DFT results

Calculations on a sheet of Al2SeS with PBE+D3 yield an electron affinity of 3.98 eV. With GGA-PBE, we obtain for a 2D slab of ZrSSe an electron affinity of 5.14 eV. Calculations on a sheet of WTe2 (+0.8% uniaxial strain in its plane, at right angles to a shortest lattice vector) with GGA-PBE yield an electron affinity of 3.75 eV. Calculations on a 2D slab of SnO (biaxial in-plane strain ε = +1%) with HSE yield an electron affinity of 2.76 eV.